Computed values

- triclinic RhY$_{3}$Si$_{3}$ in P$\bar{1}$, #2: r2SCAN+SOC mean density of states in a window of roughly ±0.4 eV centred on E$_{F}$ 0.548 states/eV per atom
- VPt4Pd2 in C2/m, (001) surface, 12.2 Å film: r2SCAN+SOC mean density of states in a window of roughly ±0.2 eV centred on E$_{F}$ 1.081 states/eV per atom
- monoclinic GaIn$_{5}$P$_{2}$Sb$_{4}$ in Cm, #8, Cu$_{\mathrm{i}}$ (q = 0), 24-site supercell: r2SCAN mean density of states in a window of roughly ±0.4 eV centred on E$_{F}$ 0.157 states/eV per atom
- Co3Cu in R-3m, (11-20) surface, 4.9 Å film: AM05 (remark: doubtful: it includes the strain energy of another functional's geometry) γ$_{surf}$ 2.90 J/m2